We ran transition-state theory on ωB97M-V//PBE0-D3(BJ) on the gas-phase reaction Zr(OEt)4 → Zr(OH)(OEt)3 + C2H4 (remark: not checked against measurements) and found that its log10 k∞ (s⁻¹) at 200 °C is -16.5, its log10 k∞ (s⁻¹) at 300 °C is -11.0 and its log10 k∞ (s⁻¹) at 400 °C is -7.2.

We ran r²SCAN+rVV10 on the reaction Ru(PhEt)(Et-chd·H)* + H2 → RuH(PhEt)* + Et-chd·H2 on Cu2O(100) with 5.6 bridging OH per nm² (a model of copper's native oxide), carrying the product of O-H* + Ru(PhEt)(Et-chd) → O-Ru(PhEt)(Et-chd·H)* (1.43 nm² surface unit cell) (remark: not checked against measurements) and found that its energy of the separated products relative to the separated reactants is -0.74 eV.

We ran r²SCAN+rVV10 on InCl3 adsorbed on Si(100)-(2×1), with one OH and one H on each dimer, and every OH on the same side of the row (coverage 0.85 per nm², intact) and found that its distortion energy of the surface on adsorption is 0.27 eV, its distortion energy of the adsorbate, E_dist,ads is 0.19 eV, its interaction energy between the distorted adsorbate and distorted surface is -1.95 eV, its change in nonlocal dispersion energy on adsorption is -0.33 eV, its change in vibrational zero-point energy (ZPE) due to adsorption is 0.02 eV and its highest-frequency harmonic mode of the adsorbate is 380 cm^-1.

We ran r²SCAN+rVV10 on HfCl4 adsorbed on a full inhibitor layer of 1,2-ethanedithiol (bound by ethanedithiol + NH2* → C2H5S2* + NH3; 3.4 per nm²) on amorphous Si3N4 with 4.3×10¹⁴ cm⁻² NH2 and 4.3×10¹⁴ cm⁻² NH (1.16 nm² surface unit cell) (remark: one patch of a glass that a learned potential made; the reference layer relaxed to a lower form; the slab has a lower form) and found that its closest approach of the molecule's Hf to any inhibitor S atom is 2.81 Å, its height of the precursor's Hf relative to the undisturbed layer's topmost non-H atom is 1.4 Å and its net Bader charge on the adsorbed molecule is -0.14 e.

We ran r2SCAN on a C atom occupying an As lattice site in cubic indium arsenide (space group F-43m) (charge state -1) and found that its separation between the carbon atom and each of its 4 nearest indium atoms is 2.25 Å.

When the reaction CH2NH* → CH2* + NH* on Mo/Si-terminated tetragonal MoSi2(110) is calculated with r²SCAN+rVV10//rev-vdW-DF2 (remark: the same calculation in rev-vdW-DF2 missed its lab check), the forward activation barrier from the adsorbed reactant is 1.59 eV and the ETS relative to the gas-phase reactant is -0.80 eV.

We ran PBEsol on HSE06 geometries on the O vacancy in α-alumina (charge -1, spin 1/2, about C1 symmetry, nucleus: O with 4 Al at 1.84 to 1.95 Å, 3.15 Å from the atom with the most spin) (remark: this charge is never the stable one) and found that its a_iso(¹⁷O) is -26.2 MHz, its ¹⁷O axial hyperfine parameter b with A∥ = a + 2b is -2.06 MHz, its nuclear quadrupole coupling constant of ¹⁷O is 1.66 MHz and its spin density integrated over the atom's Voronoi cell is 0.022 electrons.

When an In atom occupying a Pb lattice site in tetragonal perovskite lead titanate (each chemical potential set to the energy per atom of the pure element) is calculated with HSE06 (remark: not checked against measurements), the formation energy with the Fermi level at midgap is 0.35 eV, the most stable charge state with the Fermi level at midgap is 1 e, the formation energy at the VBM for charge state +1 is -1.23 eV and the formation energy at the VBM for charge state -1 is 2.87 eV.

When (111) cleavage with Te replacing Al atoms at the fracture plane in aluminum (space group Fm-3m) (Te areal density 3.63 nm⁻², i.e. 1 per 4 in-plane primitive cells, uncharged cell, interlayer spacing 2.30 Å at the cut) is calculated with r2SCAN (remark: the guests' form in the crystal is probably only metastable), the energy per unit area to pull the two halves far apart without relaxation is 1.261 J/m^2.

When one added water molecule (whole or as two hydroxyls) in amorphous In-Zn oxide (In:Zn = 1:5) (at a site beside a void where it rests at charge 0 as two hydroxyls, with O bonded to Zn at 2.03 Å, Zn at 2.07 Å, In at 2.19 Å, and O bonded to Zn at 1.96 Å, Zn at 1.96 Å, Fermi level at the conduction band minimum, against water vapour) is calculated with HSE06 (remark: a learned potential made the glass; not checked against measurements, and a related check on crystals missed; without dispersion; one site in one model), the formation energy in charge state 0 is -1.06 eV.

We ran LAK on r²SCAN geometries on an In atom (bonded to 5 O; 3.83 Å from the defect) at an O vacancy holding two H (charge 0; as two H on metals; the missing O was bonded to 3 In; nearest metals In at 1.7 Å, In at 2.3 Å, In at 2.3 Å, In at 3.1 Å and In at 3.6 Å) in amorphous In-Ga-Zn-O (In:Ga:Zn = 10:1:1) (remark: such values missed their lab check, which had only other elements; a learned potential made the glass) and found that its indium-115 quadrupolar coupling C_Q is -277 MHz.

We ran harmonic transition-state theory on rev-vdW-DF2 on WOI4* → WOI3* + I* on W(110) (remark: this method missed its lab check on barriers; a reactant or product has no intact minimum) and found that its base-10 logarithm of the per-site reverse rate constant in s⁻¹ at 300 °C and unit coverages is 3.8.

When one Mn atom on a substrate-free GaS single layer with an isolated S vacancy in the uppermost S plane (deposited from above, final relaxed position) is calculated with r²SCAN+rVV10, the net Bader charge of Mn is 0.41 e, the local magnetic moment on the Mn atom from Hirshfeld partitioning is 3.78 Bohr magnetons, the total magnetisation is 3 Bohr magnetons and the shortest Mn–Ga distance d_min is 2.49 Å.

When a C vacancy near the interface of SiO2 on 4H-SiC(1-100) (4-fold Si-coordinated site in 4H-SiC, 5.6 Å away from interface 1) is calculated with HSE06 (remark: one site in one model; this method missed its lab check), the Franck–Condon level for +2 → +1 above the valence band top of 4H-SiC is 1.88 eV, the reorganization energy in the final charge state, q = +2 → +1 is 0.40 eV, the Franck–Condon level for +1 → +2 above the valence band top of 4H-SiC is 0.94 eV, the reorganization energy in the final charge state, q = +1 → +2 is 0.54 eV and the ΔQ (+2/+1) is 1.7 amu^½ Å.

When rutile TiO2 with 3 substitutional Sc_Ti and 1 interstitial Sc in 12 formula units (energetically most favorable arrangement found, stress-free (P1), referred to the ideal rutile cell with a ≤ b) is calculated with LDA (remark: not checked against measurements; the rutile cell can't hold a distortion that may lower it), the cell parameter a is 4.646 Å, the b lattice parameter is 4.753 Å, the cell length c is 2.977 Å, the cell volume per formula unit is 32.87 Å^3 and the maximum absolute deviation of the lattice angles α, β, γ from 90° is 1.1 degrees.

We ran r²SCAN on HSE06 geometries on a defect pair of an O atom occupying a C lattice site and an As atom occupying a Si lattice site in 4H-silicon carbide (4H polytype, charge +2, spin 1/2, on the hexagonal site of C and the quasi-cubic site of Si, about Cs symmetry, nucleus: C with 3 Si at 1.89 to 1.90 Å and 1 As at 1.90 Å, 1.9 Å from the atom with the most spin) and found that its spin density integrated over the atom's Voronoi cell is 0.078 electrons.

We ran r2SCAN on Sb on N's site in wurtzite GaN (space group P63mc) (charge 0) (remark: such values missed their lab check, which had only other elements) and found that its initial-state Ga 2p core-level shift (CLS) in binding energy vs. pristine bulk, mean over 4 atoms 2.4 Å from the defect centre is 0.17 eV and its initial-state Ga 2p core-level binding energy shift relative to the pristine crystal for an atom 3.2 Å from the defect center is 0.19 eV.

When a Cu self-adatom on Cu(100) with 25 at.% Ti in the outermost layer is calculated with PBEsol (remark: the added element's arrangement is assumed), the minimum adatom–Cu distance at the TS of the lowest-barrier hop is 2.25 Å, the height above the topmost atom of the clean surface at the saddle point of the lowest-barrier hop is 1.73 Å, the Bader charge at the saddle point for the most favorable hop is -0.23 e and the absolute value of the Hirshfeld-projected spin moment on the adatom, easiest-hop TS is 0.05 Bohr magnetons.

We ran r²SCAN + a Boltzmann size-effect model on ZrSi2-type LuGe2 ((011) surface orientation, in-plane transport direction orthogonal to [100], no grain boundaries, purely diffuse surface scattering) (remark: not checked against measurements; its bulk resistivity comes from a calculation that missed its lab check) and found that its ρ(295 K) of a square wire, w = h = 5 nm is 95.8 μΩ-cm, its ρ(295 K) of a square wire, w = h = 10 nm is 69.0 μΩ-cm and its ρ(295 K) of a square wire, w = h = 20 nm is 56.0 μΩ-cm.

When the etch step (*Ge)SiH2F + H(g) → *Ge• + SiH3F(g) (H• breaking the last Si-Ge back bond, from the Si side) on H/Ge(111) at a coverage of one H on every top-layer Ge atom (1.25 nm² supercell) is calculated with RPBE//r²SCAN+rVV10 (remark: r2SCAN+rVV10 missed its lab check on barriers; no saddle was found; semilocal DFT tends to lower or remove radicals' barriers; the barrier from the intact adsorbed state is unknown), the ΔE_overall (maximum of later-state minus earlier-state energy, incl. desorption) is 0.00 eV.

We ran HSE06 on r²SCAN geometries on SnO2 (P42/mnm) heavily doped with Si to 1.7×10²¹ cm⁻³ (6.25% substitution of Sn) (neutral dopants on a regular lattice, r2SCAN cell of the dopant-free crystal, SOC off) (remark: not checked against measurements) and found that its doping-induced shift of the lowest sublevel of the split valence band edge is -0.362 eV, its weight of the lowest split VBM level in the spectral function is 8 %, its shift of the second-lowest VBM sublevel (doped − undoped) is 0.198 eV and its second-lowest-sublevel spectral weight of the split valence band edge Ev is 87 %.

When CH3N(CH2)CH2CN(CH)CH3 adsorbed on the Al/Co-terminated CoAl(110) surface is calculated with rev-vdW-DF2, the shortest interfacial C–Co bond, adsorbate C to surface Co is 1.81 Å, the shortest interfacial N–Al bond, adsorbate N to surface Al is 2.08 Å, the longest C-N bond length in the adsorbate is 1.51 Å and the C–C bond length in the adsorbate is 1.51 Å.

When an In atom (bonded to 5 O at 2.05 to 2.20 Å) in amorphous InGaZnO4 (cooled at 270 K/ps) (defect-free, quenched sample 4) is calculated with LAK on r²SCAN geometries (remark: such values missed their lab check, which had only other elements; a learned potential made the glass), the indium-115 quadrupolar coupling C_Q is 270 MHz.

We ran RPBE//r²SCAN+rVV10 on the etch step (*O)SiF3 + COF2(g) → *OCOF + SiF4(g) (COF2 breaking the last Si-O back bond; once the site has reacted with 1 HF) on hydroxylated α-quartz SiO2(0001) (9.7 geminal silanols/nm²) (1.44 nm² supercell) (remark: r2SCAN+rVV10 missed its lab check on barriers) and found that its E_act (adsorbed reactants → TS) is 3.82 eV, its relative TS energy (separated reactants = 0) is 4.03 eV and its Ea,rev (from adsorbed products) is 3.47 eV.